According to r²SCAN, a Si dangling bond (backed by three Si) near the interface of HfO2 on Si(001) (0.7 Å into the Si from interface 2, the lower (001) face of Si against HfO2, total charge 0, reaction: Si-H + H2O → Si-OH + H2) (remark: one path at one site in one model; an end point may not be fully relaxed; the path dips below its end; not checked against measurements) has a reaction energy (final less initial state) of -0.78 eV.